Calculations on cubic ordered Hf0.5Ti0.5W2 (space group F-43m, no. 216) with r2SCAN meta-GGA yield a volumetric mass density of 15.10 g/cm³, an E_hull (compound itself excluded from the hull) of 60 meV per atom, a cohesive energy (E_coh) of 7.23 eV/atom and a D(EF) of 0.36 per eV per atom.
Experimentally, Zn2Ge3O8 (P4332) has a density of 5.72 g/cm³ (ordered spinel, X-ray density). Calculations on cubic Zn2Ge3O8 (space group P4_332, no. 212) with r2SCAN meta-GGA yield a volumetric mass density of 5.71 g/cm³, an E_hull (compound itself excluded from the hull) of 5 meV per atom and a cohesive energy (E_coh) of 4.65 eV/atom.
Calculations on triclinic BiCeSrBaO6 (space group P-1, no. 2) with r2SCAN+rVV10 yield a volumetric mass density of 6.86 g/cm³, an E_hull (compound itself excluded from the hull) of 39 meV per atom and a cohesive energy (E_coh) of 5.56 eV/atom.
With r2SCANh, we obtain for cubic RuHg12Mg3S16 (space group I-43m, no. 217) a volumetric mass density of 6.44 g/cm³ and an E_hull (compound itself excluded from the hull) of 114 meV per atom.
Calculations on rhombohedral Al3Fe4 (space group R-3m, no. 166) (nonmagnetic calculation) with r2SCAN meta-GGA yield a volumetric mass density of 6.41 g/cm³, a cohesive energy (E_coh) of 4.14 eV/atom and a D(EF) of 0.629 per eV per atom.
With r2SCAN meta-GGA, we obtain for trigonal Al16In8N23 (space group P3m1, no. 156) (nonmagnetic calculation) a volumetric mass density of 4.82 g/cm³, a cohesive energy (E_coh) of 4.96 eV/atom and a D(EF) of 0.093 per eV per atom.
Calculations on triclinic ZnTa8Zr7C16 (space group P-1, no. 2) with r2SCAN meta-GGA yield a volumetric mass density of 10.21 g/cm³, an E_hull (compound itself excluded from the hull) of 82 meV per atom, a cohesive energy (E_coh) of 7.83 eV/atom and a D(EF) of 0.22 per eV per atom.
With r2SCAN+rVV10, we obtain for orthorhombic ZnEu2Sr (space group Cmcm, no. 63) a volumetric mass density of 5.22 g/cm³, an E_hull (compound itself excluded from the hull) of 52 meV per atom, a cohesive energy (E_coh) of 2.21 eV/atom and a D(EF) of 0.93 per eV per atom.
Calculations on rhombohedral MnMg3O4 (space group R-3m, no. 166) with r2SCAN+U yield a volumetric mass density of 4.10 g/cm³ and an E_hull (compound itself excluded from the hull) of 13 meV per atom.
With rev-vdW-DF2, we obtain for TaHSe (space group P-3m1) a volumetric mass density of 9.86 g/cm³, an E_hull (compound itself excluded from the hull) of 27 meV per atom and a D(EF) of 0.17 per eV per atom.
As measured, LuTaO4 (phase not stated) has a density of 9.75 g/cm³. Calculations on M'-lutetium tantalate (space group P2/c, no. 13) with r2SCAN meta-GGA yield a volumetric mass density of 9.77 g/cm³, an E_hull (compound itself excluded from the hull) of -64 meV per atom and a cohesive energy (E_coh) of 7.47 eV/atom.
Calculations on orthorhombic VBaN2 (space group Cmce, no. 64) with r2SCAN meta-GGA yield a volumetric mass density of 5.43 g/cm³, an E_hull (compound itself excluded from the hull) of 25 meV per atom and a cohesive energy (E_coh) of 5.35 eV/atom.